DFT results

With RPBE on r2SCAN+rVV10 geometries, we obtain for one tin atom on free-standing graphene with a six-atom hole (one ring) whose 6 rim atoms each carry one fluorine atom (remark: not checked against measurements; a trap on the path costs more to leave; the highest hop lies on one face, not in the crossing) an energy barrier for passing through the monolayer from the landing site of 0.64 eV. With HSE06+rVV10 on r2SCAN+rVV10 geometries, we obtain for Sr adatom on a free-standing graphene sheet with a C monovacancy edged by 3 N dopants, one on each rim site (remark: not checked against measurements) an energy barrier for passing through the monolayer from the landing site of 7.04 eV. Calculations on single Mn adatom on a defect-free, free-standing h-BN monolayer with rev-vdW-DF2 on r2SCAN+rVV10 geometries (remark: not checked against measurements; assumes that the spin changes freely) yield an energy barrier for passing through the monolayer from the landing site of 5.76 eV. Calculations on one Ir atom on free-standing pristine monolayer 1H-MoS2, at 4% biaxial tension with RPBE on r2SCAN+rVV10 geometries (remark: not checked against measurements; a trap on the path costs more to leave) yield an energy barrier for passing through the monolayer from the landing site of 1.20 eV. With HSE06+rVV10 on r2SCAN+rVV10 geometries, we obtain for a lone indium (In) atom on free-standing monolayer hexagonal BN with a single B vacancy whose 3 surrounding atoms are O-substituted (remark: not checked against measurements) an energy barrier for passing through the monolayer from the landing site of 4.99 eV. Calculations on isolated Cr atom on a suspended pristine 1H-WSe2 monolayer with r2SCAN+rVV10 (remark: not checked against measurements; assumes that the spin changes freely) yield an energy barrier for passing through the monolayer from the landing site of 2.48 eV. Calculations on single Rh adatom on a defect-free, free-standing h-BN monolayer with rev-vdW-DF2 on r2SCAN+rVV10 geometries (remark: not checked against measurements) yield an energy barrier for passing through the monolayer from the landing site of 5.38 eV. With r2SCAN+rVV10, we obtain for single Mo atom on suspended pristine single-layer h-BN, 4% biaxial tension applied (remark: not checked against measurements; assumes that the spin changes freely) an energy barrier for passing through the monolayer from the landing site of 4.67 eV. Calculations on one Pt atom adsorbed on 4% biaxially tensile-strained free-standing monolayer h-BN with a single B vacancy with r2SCAN+rVV10 (remark: not checked against measurements; leaving the opening costs more) yield an energy barrier for passing through the monolayer from the landing site of 0.73 eV. Calculations on one Au atom on free-standing pristine monolayer 1H-MoS2, at 4% biaxial tension with HSE06+rVV10 on r2SCAN+rVV10 geometries (remark: not checked against measurements) yield an energy barrier for passing through the monolayer from the landing site of 2.31 eV. With RPBE on r2SCAN+rVV10 geometries, we obtain for single Ti atom on freestanding graphene containing a C monovacancy at 6% biaxial tension (remark: not checked against measurements; leaving the opening costs more) an energy barrier for passing through the monolayer from the landing site of 2.05 eV. With HSE06+rVV10 on r2SCAN+rVV10 geometries, we obtain for one Ru atom on free-standing 1H-MoS2 single layer with one column of S (upper and lower) substituted by O (remark: not checked against measurements; assumes that the spin changes freely) an energy barrier for passing through the monolayer from the landing site of 2.40 eV. With HSE06+rVV10 on r2SCAN+rVV10 geometries, we obtain for Bi single atom on defective free-standing 1H-MoSe2 monolayer with a four-atom vacancy (1 Mo + 3 neighbouring Se) cut from the upper side (remark: not checked against measurements; leaving the opening costs more) a top-to-bottom penetration barrier (E_b) from the as-landed adsorbed state of 1.22 eV and a ΔE‡ for upward passage through the sheet, relative to the landing site on the lower face of 1.14 eV. With RPBE on r2SCAN+rVV10 geometries, we obtain for one Nb atom on free-standing pristine monolayer 1T-TiS2 (remark: not checked against measurements; a trap on the path costs more to leave) an energy barrier for passing through the monolayer from the landing site of 1.12 eV. Calculations on one Ta atom on a free-standing trigonal-prismatic (1H) NbS2 monolayer lacking one S atom in the upper face and the S atom directly beneath it with rev-vdW-DF2 (remark: not checked against measurements; a trap on the path costs more to leave) yield an energy barrier for passing through the monolayer from the landing site of 1.34 eV. Calculations on Ti adatom on free-standing h-BN monolayer containing a four-atom nanopore (one N and its three nearest neighbours) with one H attached to each of its 6 rim atoms with rev-vdW-DF2 on r2SCAN+rVV10 geometries (remark: not checked against measurements) yield an energy barrier for passing through the monolayer from the landing site of 0.95 eV. Calculations on one Ca atom on free-standing graphene with a four-atom hole (one C and its three neighbours) whose 6 rim atoms each carry one H with RPBE on r2SCAN+rVV10 geometries (remark: not checked against measurements; leaving the opening costs more) yield an energy barrier for passing through the monolayer from the landing site of 0.58 eV. With rev-vdW-DF2 on r2SCAN+rVV10 geometries, we obtain for single Zr atom on suspended 1H-MoS2 monolayer with a 21.8° 5-7 tilt grain boundary having S-S bonds (remark: not checked against measurements; a trap on the path costs more to leave; leaving the opening costs more; this method shows no barrier at that structure) an energy barrier for passing through the monolayer from the landing site of -0.01 eV. Calculations on Cr on free-standing 1L h-BN with an H-passivated single-ring hexavacancy, one H on each of its 6 edge atoms with HSE06+rVV10 on r2SCAN+rVV10 geometries (remark: not checked against measurements) yield an energy barrier for passing through the monolayer from the landing site of 1.18 eV. With r2SCAN+rVV10, we obtain for an individual B atom on a suspended single-layer h-BN membrane with an isolated nitrogen monovacancy (the relaxed defect's two sides differ, and one is called the upper) (remark: r2SCAN+rVV10 missed the one such barrier measured; only between two bound sites, not for getting free; leaving the opening costs more; changing places with one of the sheet's atoms may be far easier) a barrier to pass through the sheet from where it lands (from above) of 0.21 eV and a barrier to pass through the sheet from where it lands (from below) of 0.21 eV. Calculations on Au on free-standing 1L h-BN with an H-passivated single-ring hexavacancy, one H on each of its 6 edge atoms with HSE06+rVV10 on r2SCAN+rVV10 geometries (remark: not checked against measurements) yield an energy barrier for passing through the monolayer from the landing site of 0.84 eV. Calculations on a single Br atom on freestanding graphene with one N-substituted nanopore (six-carbon ring removed, all 6 rim C atoms replaced) with HSE06-D3(BJ) on r2SCAN+rVV10 geometries (remark: r2SCAN+rVV10 missed the one such barrier measured; may not be converged; the atom probably desorbs more easily than it passes; partly strain, at r2SCAN+rVV10's lattice constant) yield an energy barrier for passing through the sheet from the landing site of 0.96 eV. With r2SCAN+rVV10, we obtain for an Pb adatom on suspended graphene with a V_4 vacancy (a C atom plus its three nearest neighbours) (remark: not checked against measurements) an energy barrier for passing through the monolayer from the landing site of 2.06 eV. Calculations on one Cl atom on free-standing graphene with a six-atom hole (one ring) whose 6 rim atoms each carry one H with RPBE-D3(0) on r2SCAN+rVV10 geometries (remark: r2SCAN+rVV10 missed the one such barrier measured; partly strain, at r2SCAN+rVV10's lattice constant) yield an energy barrier for passing through the sheet from the landing site of 1.57 eV, an energy at the translocation transition state referenced to the gas-phase atom of -0.13 eV and an energy relative to ½ Cl2 (at the transition state for passing through) of 1.17 eV. Calculations on one V atom on free-standing monolayer 1H-WS2 with one W vacancy with rev-vdW-DF2 on r2SCAN+rVV10 geometries (remark: not checked against measurements; a trap on the path costs more to leave; leaving the opening costs more; this method shows no barrier at that structure) yield an energy barrier for passing through the monolayer from the landing site of -0.05 eV. Calculations on one Sb atom on free-standing pristine monolayer GaS with rev-vdW-DF2 on r2SCAN+rVV10 geometries (remark: not checked against measurements; assumes that the spin changes freely) yield an energy barrier for passing through the monolayer from the landing site of 2.45 eV. Calculations on one Na adatom on unsupported graphene with a four-atom hole (a C and its three first neighbours) whose 6 dangling bonds are each passivated by one H with rev-vdW-DF2 on r2SCAN+rVV10 geometries (remark: not checked against measurements) yield an energy barrier for passing through the monolayer from the landing site of 0.63 eV. With rev-vdW-DF2 on r2SCAN+rVV10 geometries, we obtain for one Sb atom on free-standing graphene with a six-atom hole (one ring) whose 6 rim atoms are replaced by O (remark: not checked against measurements; assumes that the spin changes freely) an energy barrier for passing through the monolayer from the landing site of 1.10 eV. Calculations on one copper atom on an unsupported 1H-WS2 monolayer with two neighbouring columns of sulfur removed with r2SCAN+rVV10 (remark: not checked against measurements) yield an energy barrier for passing through the monolayer from the landing site of 1.86 eV. Calculations on one Sn atom on free-standing monolayer h-BN with a four-atom hole (one B and its three neighbours) with HSE06+rVV10 on r2SCAN+rVV10 geometries (remark: not checked against measurements; a trap on the path costs more to leave; assumes that the spin changes freely) yield an energy barrier for passing through the monolayer from the landing site of 1.19 eV. With r2SCAN+rVV10, we obtain for one Al adatom on free-standing monolayer 1H-MoS2 with a pore made by emptying the three S columns around one ring (remark: not checked against measurements; leaving the opening costs more) an energy barrier for passing through the monolayer from the landing site of 1.13 eV. With HSE06+rVV10 on r2SCAN+rVV10 geometries, we obtain for one Fe atom on a free-standing trigonal-prismatic (1H) WSe2 monolayer missing one Se atom from its upper face (remark: not checked against measurements; assumes that the spin changes freely) a top-to-bottom penetration barrier (E_b) from the as-landed adsorbed state of 3.42 eV and a ΔE‡ for upward passage through the sheet, relative to the landing site on the lower face of 1.20 eV.